| Crystal | Space group | System | Method | Remark | Result |
|---|---|---|---|---|---|
| barium titanium oxide (BaTiO3) | C2221, orthorhombic | Br_O (site 5 of 5), substitution level 1/18 | r²SCAN | - | lattice constant a 5.920 Å; lattice constant b 10.06 Å; lattice constant c 14.25 Å; mean distance from the doped site to its 2 nearest neighbours 2.583 Å; change in volume per atom 6.144 % |
| Ca3Pd2 | R-3, rhombohedral | - | r²SCAN | - | density of states within about 0.4 eV of the Fermi level 0.405 states/eV per atom |
| La2Zn3Ag5 | C2, monoclinic | - | HSE | doubtful: it includes the strain energy of another functional's geometry | formation energy -0.20 eV per atom |
| Cd2HfSnO6 | R3, rhombohedral | Al_Sn, substitution level 1/4 | HSE | - | calculated widest gap near the Fermi level 3.117 eV; calculated gap between filled and empty levels 0.329 eV; net spin moment of the cell 1 μB; largest spin moment on one atom 0.166 μB |
| Cu2Co2Al7 | C2/m, monoclinic | - | r²SCAN | - | lattice constant a 5.997 Å; lattice constant b 7.545 Å; lattice constant c 6.601 Å; density 4.940 g/cm³; mean distance to the nearest neighbour 2.394 Å; β of the conventional cell 102.5 ° |
| BaAgCuSeS | C2/m | - | GGA-PBEsol | - | volume 22.1 Å³ per atom |
| NbMo | P4/nmm, tetragonal | - | GGA-PBEsol | - | density of states within about 0.2 eV of the Fermi level 0.622 states/eV per atom; shear modulus (Hill average) 83.22 GPa; Young's modulus (Hill average) 222.9 GPa; elastic constant C11 339.7 GPa; elastic constant C12 209.9 GPa; elastic constant C13 149.3 GPa |
| NaAgAlBS4 | C2 | - | DSH | - | onset of strong absorption (10 per μm) 4.806 eV; reflectance at 589 nm 15.68 %; refractive index at 589 nm 2.311; extinction coefficient at 589 nm 0.000; refractive index at 193 nm 2.847; extinction coefficient at 193 nm 1.045 |
| Zr3Ta4C7 | C2/m, monoclinic | - | GGA-PBEsol | - | density of states within about 0.4 eV of the Fermi level 0.271 states/eV per atom |
| HfMoCr4 | F-43m, cubic | v_Mo^{×}, 24-atom supercell | r²SCAN | - | density of states within about 0.4 eV of the Fermi level 0.852 states/eV per atom |
| AlPt13Pd2 | Amm2 | middle pair | MACE-MPA-0 (machine-learned potential) | - | interaction energy of the pair (negative for attraction) 0.244 eV |
| HfZr2Ti4N7 | R3m, rhombohedral | B_N (site 7 of 7), doped with 14.3% boron | MS-B86bl | - | density of states within about 0.4 eV of the Fermi level 0.364 states/eV per atom |
| LaPd2SbP | P4/nmm, tetragonal | - | HSE | doubtful: it includes the strain energy of another functional's geometry | formation energy -1.14 eV per atom |
| NbS2 | P-6m2 | sheet, 2 layers | rVV10 | - | cleavage energy 0.46 J/m² |
| MnHfF6 | Fm-3m, cubic | Y_Hf, substitution level 1/4 | r²SCAN+rVV10 | - | net spin moment of the cell 19 μB; largest spin moment on one atom 4.437 μB |
| SrHfB2C2 | P-3m1, trigonal | v_Hf^{×}, pure-element reservoirs, 24-atom supercell | PET-OMAD-S (machine-learned potential) | - | formation energy 1.98 eV |